{"formula": "Eu2HgSeTe2", "sg": "I4/mmm, #139", "xc": "SevenNet-l3i5 (machine-learned potential)", "heat of formation [eV per atom]": -1.2}
{"formula": "RbAlSbH", "sg": "P6_3mc, #186", "xc": "hybrid DFT (HSE06)", "heat of formation [eV per atom]": -0.4}
{"formula": "Cd5Hg2Te7 (cadmium mercury telluride)", "sg": "R3m, #160", "xc": "hybrid DFT (HSE06)", "heat of formation [eV per atom]": -0.5}
{"formula": "Ti-Mo-Co-Al compound TiMoCo3Al3", "sg": "P-4m2, #115", "xc": "WC", "remark": "doubtful: it includes the strain energy of another functional's geometry", "heat of formation [eV per atom]": -0.3}
{"formula": "Cr-Nb-Ga compound Cr4NbGa3", "sg": "I4/mmm, #139", "xc": "MS1", "remark": "doubtful: it includes the strain energy of another functional's geometry", "heat of formation [eV per atom]": -0.1}
{"formula": "ZrMo4Se10", "sg": "P-3m1", "xc": "r2SCAN+rVV10", "heat of formation [eV per atom]": -0.7}
{"formula": "Mo-Ni-Co compound MoNi3Co2", "sg": "P-6m2, #187", "xc": "RPA@PBEsol", "remark": "doubtful: it includes the strain energy of another functional's geometry", "heat of formation [eV per atom]": 0.1}
{"formula": "Y4AlIn3O12 (yttrium aluminum indium oxide)", "sg": "P-1, #2", "xc": "OFR2", "remark": "doubtful: it includes the strain energy of another functional's geometry", "heat of formation [eV per atom]": -2.8}
{"formula": "Mg-Sn compound Mg7Sn", "sg": "P-6m2, #187", "xc": "hybrid DFT (HSE06)", "heat of formation [eV per atom]": -0.1}
{"formula": "W-Pt compound WPt5", "sg": "P4/mmm, #123", "xc": "MS1", "heat of formation [eV per atom]": -0.2}
{"formula": "ZrTaCSn", "sg": "P3m1", "xc": "OFR2", "heat of formation [eV per atom]": -0.7}
{"formula": "Ti3NO2", "sg": "P-3m1, #164", "xc": "r2SCAN+rVV10", "heat of formation [eV per atom]": -2.5}
{"formula": "V2CrMn", "sg": "P4/mmm", "xc": "PET-OMat-S (machine-learned potential)", "heat of formation [eV per atom]": -0.2}
{"formula": "Fe7Sn7F34 (iron tin fluoride)", "sg": "C2/m, #12", "xc": "DFT-PBEsol", "remark": "not the ground state", "heat of formation [eV per atom]": -2.2}
{"formula": "carbon dioxide-III", "sg": "Cmce, #64", "xc": "GAM", "remark": "doubtful: it includes the strain energy of another functional's geometry", "heat of formation [eV per atom]": -1.3}
{"formula": "AgHg2InS4", "sg": "Pmn21", "xc": "DFT-PBEsol", "heat of formation [eV per atom]": -0.3}
{"formula": "D022 NbAl3", "sg": "I4/mmm", "xc": "DFT-PBEsol", "heat of formation [eV per atom]": -0.4}
{"formula": "SnSi5", "sg": "P3m1", "xc": "LAK", "remark": "doubtful: it includes the strain energy of another functional's geometry", "heat of formation [eV per atom]": 0.2}
{"formula": "cesium thallium trichloride", "sg": "Pm-3m, #221", "xc": "DFT (LDA)", "heat of formation [eV per atom]": -1.5}
{"formula": "Ni-Bi-In compound Ni5BiIn9", "sg": "P31m, #157", "xc": "PET-OMat-S (machine-learned potential)", "heat of formation [eV per atom]": 0.0}
{"formula": "Nb2MoSe4Te2", "sg": "P-6m2, #187", "xc": "r2SCAN+rVV10", "heat of formation [eV per atom]": -0.8}
{"formula": "AuCoS2", "sg": "R-3m", "xc": "DFT (r2SCAN)", "heat of formation [eV per atom]": -0.5}
{"formula": "hexagonal nickel monoselenide", "xc": "PET-OMat-S (machine-learned potential)", "heat of formation [eV per atom]": -0.2, "experiment": "NiSe (phase not stated): formation enthalpy -74.9 kJ/mol (298 K)"}
{"formula": "B2 NiMn", "xc": "SCAN+rVV10", "heat of formation [eV per atom]": -0.3}